DFT results

AlN (P63mc) with Te on 1.39% of the N sites (6.7×10²⁰ cm⁻³), periodic array of neutral dopants, at the undoped r2SCAN lattice, site symmetry m, no spin-orbit coupling; r²SCAN (remark: not checked against measurements); change in CBM energy due to doping, with the host atom cores as reference 0.004 eV; spectral weight P_Km(k) of the conduction band edge state 79 %; Te character of the CBM 0.4 %; exchange splitting of the conduction band minimum (minority minus majority spin) -0.170 eV
Si vacancy with added 2 H near the interface of nitrided SiO2 on 4H-SiC(11-20), 2.2 Å into the 4H-SiC from interface 1; HISS (remark: one site in one model; a metastable level in HSE06; the passivant doesn't stay bonded at the defect; the defect moves or rebonds away from this site; includes a wider rearrangement of the stack; its rebonding leaves an atom further out short of a bond; its depth differs with its charge; the same calculation in HSE06 missed its lab check); trap energy E_T − E_V for the +4/+3 transition, with E_V of 4H-SiC 0.76 eV
S/Mo(100) at a coverage of 1.3 atoms/nm², recoil ejection of Mo from the surface, kick along the outward normal to the Mo atom, which has 9 Mo-Mo and 1 Mo-S bonds to the surface and lies 1.42 Å below the highest atom, 0.79 nm² cell at 0 K, one trajectory after a recoil of 7.485 eV; r²SCAN molecular dynamics; vertical rise Δz of Mo at 14.84 fs 0.56 angstrom; vertical rise Δz of Mo at 28.18 fs 1.00 angstrom; vertical rise Δz of Mo at 46.5 fs 1.53 angstrom; vertical rise Δz of Mo at 67.99 fs 2.05 angstrom; vertical rise Δz of Mo at 93.04 fs 2.56 angstrom; vertical rise Δz of Mo at 122.77 fs 3.04 angstrom
amorphous In-Ga-Zn oxide (In:Ga:Zn = 1:1:4), Zn atom (bonded to 4 O; 3.42 Å from the defect) at an O vacancy holding one H (charge +1; as H on metal; the missing O was bonded to 1 In and 2 Zn; nearest metals Zn at 1.7 Å, Zn at 1.7 Å, Zn at 2.8 Å, In at 3.0 Å and In at 3.3 Å); HSE06 on r²SCAN geometries (remark: such values missed their lab check; a learned potential made the glass; includes a lasting rearrangement of the glass); ⁶⁷Zn quadrupole coupling constant (C_Q) 16.9 MHz
NiHCl/NiAl(100) (Al-terminated); rev-vdW-DF2 (remark: this method missed its lab check); energy of formation from Ni(s) and HCl(g) -2.93 eV
(Zn, W) co-doped monoclinic ZrO2 (P21/c) with 6.25% Zn and 6.25% W on the cation sites, stress-free, one quasi-random Zr28Zn2W2O64 cell; r²SCAN+rVV10; ECN(Zn) 4.8; average length of bonds to Zn 2.071 angstrom; ECN(Zr) 6.6; average length of bonds to Zr 2.137 angstrom; ECN(W) 6.3; average length of bonds to W 1.966 angstrom
Ti(CH3)Cl3* fragmentation step giving TiCl3* + CH3* on a Ti5Si3(0001) slab with an Si/Ti mixed termination; harmonic transition-state theory on RPBE//rev-vdW-DF2 (remark: the program warned about an electronic state; a stray imaginary mode, so a lower structure may lie near; it probably has a faster way to split); lg(k_fwd/s⁻¹) at 200 °C 7.6; lg(k_fwd/s⁻¹) at 300 °C 8.6; lg(k_fwd/s⁻¹) at 400 °C 9.3; common logarithm of the rate constant of the back reaction in s⁻¹ per site, at 300 °C and unit coverages -6.1
transfer of CO from Ru(acac)(CO)2* to the surface, forming Ru(acac)(CO)* and CO*, on Ru(0001), acac: acetylacetonate; harmonic transition-state theory on r²SCAN+rVV10//rev-vdW-DF2 (remark: the same calculation in rev-vdW-DF2 missed its lab check on barriers; a ligand is bound by another atom than usual); lg(k_fwd/s⁻¹) at 200 °C 10.5; lg(k_fwd/s⁻¹) at 300 °C 11.3; lg(k_fwd/s⁻¹) at 400 °C 11.8
CoSi2 (#225), freestanding 1.01-nm-diameter nanowire oriented along the [110] direction, 24 atoms per repeat, as Co8Si16; r²SCAN (remark: magnetic here, unlike the bulk, perhaps spuriously; another spin state competes); net magnetic moment per 24-atom cell (sum of atomic moments) 0.15 Bohr magnetons
amorphous InGaZnO_x (In/Ga/Zn molar ratio 1/4/1), O atom (bonded to 2 In and 1 Ga; 3.34 Å from the defect) at an O vacancy holding one H (charge +1; as H on metal; the missing O was bonded to 1 In and 2 Ga; nearest metals Ga at 1.8 Å, Ga at 1.9 Å, In at 2.4 Å, Ga at 3.2 Å and Ga at 3.5 Å); HSE06 on r²SCAN geometries (remark: such values missed their lab check; a learned potential made the glass); electric quadrupole coupling constant C_Q of the O-17 nucleus 5.63 MHz
ordered Hf0.5Zr0.5O2 (#7), Ti_Hf-H_i pair, polar orthorhombic phase, Hf and Zr in alternate (001) planes, charge 0, spin 1/2, about C1 symmetry, nucleus: Zr with 7 O at 2.04 to 2.26 Å, 3.33 Å from the atom with the most spin; DD-PBE0 on HSE06 geometries (remark: hardly checked against measurements for such a metal; the isotropic part is numerically unsure by about 3 MHz; the isotropic part lacks core polarization); isotropic component of the ⁹¹Zr hyperfine tensor -4.63 MHz
NH2/NH-terminated β-Si3N4(0001) (6.0 NH2 nm⁻², 6.0 NH nm⁻²), band of the symmetric N-H stretch of NH2 bonded to Si (one mode per cell) at the reacting site before the step N-H* + N-HfCl3* → (N)2HfCl2* + HCl (earlier: HfCl4 binds at N-H and loses Cl as HCl), 1.5 nm² cell; r²SCAN+rVV10 (remark: such values missed their lab check in r2SCAN+rVV10); harmonic wavenumber 3550 cm^-1; anharmonic frequency (Morse estimate) 3392 cm^-1; harmonic frequency ω of the deuterated analog (D for H) 2568 cm^-1
wurtzite ZnO (P63mc), Pd on Zn's site, charge 0, spin 1, about Cs symmetry, nucleus: O with 4 Zn at 1.97 to 1.99 Å, 5.11 Å from the atom with the most spin, mean of 3 alike; r²SCAN on HSE06 geometries (remark: in a test radical the isotropic part was over 25% off the all-electron value); ¹⁷O isotropic hyperfine coupling constant -1.58 MHz; anisotropic ¹⁷O hyperfine coupling constant b (A∥ = a + 2b) -0.48 MHz
OH-terminated m-ZrO2(-111) (4.5 bridging OH nm⁻²), S atom (bonded to H and C, and to Zr of the surface; donating an H bond to O) of intact adsorbed MeSH, coverage 0.75 per nm²; HSE06 ΔSCF on r²SCAN+rVV10 geometries (remark: not checked against measurements; at best metastable, as a reacted form is lower); core-level S 2p3/2 binding-energy shift (relative to S bonded to H and C in gaseous MeSH) -0.88 eV
corundum (Al2O3), Mo_Al defect, charge -1, spin 1, about C3 symmetry, nucleus: Al with 6 O at 1.85 to 2.00 Å, 3.57 Å from the atom with the most spin, mean of 3 alike; r²SCAN on HSE06 geometries (remark: the isotropic part lacks core polarization); a_iso(²⁷Al) 6.78 MHz; ²⁷Al anisotropic hyperfine constant b (A∥ = a + 2b) 0.69 MHz
bare tetragonal SrTiO3(001), TiO2-ended, ordered monolayer of the alcohol C10H5F17O (R-OH → RO* + H*, R = 1H,1H,2H,2H-perfluorodecyl, H* on a surface anion), 2.2 molecules per nm², 2 per cell; r²SCAN+rVV10 on rev-vdW-DF2 geometries (remark: not checked against measurements); grafting energy per molecule from the vapour onto the ungrafted surface (favourable when negative) -2.45 eV